Computed values

Ti4InN (space group P21/m) was studied in r2SCAN, where its a-axis lattice constant equals 4.403 angstrom, its unit-cell parameter b equals 5.843 angstrom and its cell length c equals 7.412 angstrom.